Calculated properties

Q: What does r²SCAN+rVV10 give for Cs3Cu2VWTe8 in P-1 (no spin)?
A: The crystallographic density Dx is 5.63 g/cm3 and the atomization energy per atom is 3.48 eV per atom.

Q: What does r²SCAN+U give for Nb9Cu6Pb6O in Immm?
A: The crystallographic density Dx is 9.63 g/cm3 and the electronic DOS g(EF) is 0.52 per eV per atom.

Task: estimate the r²SCAN result for Cs2Sr2TiNb2O10 in Fmm2.
Answer: net spin moment 0.00 μ_B/atom

Q: What does r²SCAN give for Ni4ZnGa3 in Cmmm?
A: The crystallographic density Dx is 8.93 g/cm3, the formation energy with respect to competing phases is 20 meV per atom, the atomization energy per atom is 3.93 eV per atom and the electronic DOS g(EF) is 0.46 per eV per atom.

Q: What does r²SCAN give for KSiF5 in R3m?
A: The B0 is 12 GPa.

Task: estimate the HSE06 result for Ba2CuInO3Te in P4/nmm.
Answer: calculated band-gap energy 0.74 eV

Task: estimate the r²SCAN result for BaScGe in P4/nmm.
Answer: net spin moment 0.28 μ_B/atom

Task: estimate the the study of doping limits (r²SCAN+rVV10, against HSE06's band edges) result for GaBP2 in I-42d.
Answer: p-type doping limit above the VBM -0.41 eV and n-type Fermi-level limit below EC -0.67 eV

Q: What does r²SCAN give for Cd2Cr3IrS8 in Pmma?
A: The formation enthalpy is -0.91 eV per atom.

Task: estimate the band alignment (HSE06, as a correction to r²SCAN+rVV10) result for an AsP3S6(010) slab in P-1.
Answer: HER driving force of conduction-band electrons at pH 7 from HSE06 0.42 eV, OER driving force of photogenerated holes at pH 7 from HSE06 1.07 eV and lower of the HER and OER driving forces at pH 7 for the most stable facet (HSE06) 0.42 eV

Task: estimate the r²SCAN result for MgNi18In4SnN6 in C2/m (slab: large).
Answer: ΔE_H* (r2SCAN) -0.48 eV

Task: estimate the rev-vdW-DF2 result for TiNb4Mo3Te in P4/nmm.
Answer: formation enthalpy -0.20 eV per atom

Task: estimate the r²SCAN result for LiBiO3 in R3c.
Answer: modulus of rigidity 73 GPa and modulus of elasticity in tension 178 GPa

Task: estimate the r²SCAN+rVV10 result for Sr2Ca3V3O13 in P1.
Answer: formation energy with respect to competing phases 8 meV per atom

Q: What does r²SCAN+U give for Ba4Mn3Po(PO4)8 in C2/m?
A: The crystallographic density Dx is 4.23 g/cm3 and the formation energy with respect to competing phases is 24 meV per atom.

Q: What does r²SCAN give for Li2CuZn in Fm-3m?
A: The V/N is 13.2 A^3/atom.

Task: estimate the r²SCAN result for LiAlTa2Nb2O12 in C2/m.
Answer: V/N 11.0 A^3/atom

Q: What does r²SCAN give for TlY2BiO7 in P21/c (element: O)?
A: The O vacancy formation energy E_vac at the surface is 0.35 eV.

Task: estimate the r²SCAN+rVV10 result for aluminum selenide in Cc.
Answer: crystallographic density Dx 3.90 g/cm3 and atomization energy per atom 4.11 eV per atom
In experiments on it, the density is 3.91 g/cm³ (monoclinic). In experiments on Al2Se3 (phase not stated), the cohesive energy is 3.93 eV per atom (heats of formation).

Task: estimate the the study of adsorption in HSE06 (starting from r²SCAN's structures) result for the (110) surface of MgZnSnIrSbO8 in P212121.
Answer: OH adsorption energy (HSE06) -0.48 eV

Q: What does r²SCAN give for a CoNiSi4(101) slab in P4/mmm (remark: on (101), O next to Si, H to Ni and Si)?
A: The r2SCAN final-state (FS) energy of H2O split into neighbouring adsorbates is -0.91 eV.

Q: What does r²SCAN give for NbZnAl2 in I-4m2?
A: The V/N is 15.6 A^3/atom.

Task: estimate the r²SCAN result for YRh2Si in P63/mmc.
Answer: net spin moment 0.00 μ_B/atom

Q: What does r²SCAN give for CuSc7Zr8N16 in Cm?
A: The crystallographic density Dx is 5.92 g/cm3, the formation energy with respect to competing phases is 35 meV per atom, the atomization energy per atom is 6.77 eV per atom and the electronic DOS g(EF) is 0.17 per eV per atom.

Q: What does r²SCAN give for HfZr7Si10Se2 in Amm2?
A: The modulus of rigidity is 92 GPa and the modulus of elasticity in tension is 223 GPa.

Task: estimate the G₀W₀@r²SCAN result for Li2(NH3)2AsH in C2.
Answer: bandgap calculated with G0W0 3.70 eV

Task: estimate the r²SCAN+rVV10 result for Sr3Cl2F4 in Amm2.
Answer: formation enthalpy -3.78 eV per atom

Q: What does r²SCAN give for Pd3AsS5 in P212121?
A: The crystallographic density Dx is 5.52 g/cm3, the formation energy with respect to competing phases is 42 meV per atom, the atomization energy per atom is 3.65 eV per atom and the electronic DOS g(EF) is 0.32 per eV per atom.

Task: estimate the r²SCAN+rVV10 result for LiCuCdSiSe4 in I-4.
Answer: formation enthalpy -0.70 eV per atom

Task: estimate the a hydrogen-like model (on r²SCAN's band mass) result for substitutional nitrogen on the oxygen site in Li4Ba6Sr6Ag2Sc6Hf3O24Te6 in Immm (remark: a hydrogen-like estimate).
Answer: depth of the defect's deepest level from the nearer band edge 0.02 eV and depth of the impurity acceptor level above the top of the valence band 0.02 eV

Q: What does r²SCAN give for a Ni6Co2O9(2-1-11) slab in P-31m?
A: The specific surface energy is 1.40 J/m^2.

Q: What does r²SCAN give for VW4Pb in I4/mmm?
A: The formation enthalpy is 0.08 eV per atom.